Simulation summary

compound & symmetry & system & functional & average volume per atom [A^3/atom] \\
\hline
KMgBiCl6 & P312 & at 3 GPa & PBEsol & 26 \\
BaSrAg$_{2}$Au$_{2}$Sn$_{2}$Se$_{8}$ & P2, monoclinic & (001) in-plane biaxial strain of +2% & PET-MAD-S 1.6 (machine-learned potential) & 28 \\
Mg$_{2}$MoO$_{5}$ & Cmcm, orthorhombic & under 10 GPa pressure & r²SCAN & 11 \\
SnGe$_{6}$Se$_{3}$Te$_{4}$ & R3m, rhombohedral & (0001) in-plane biaxial strain of -0.75% & rev-vdW-DF2 & 26 \\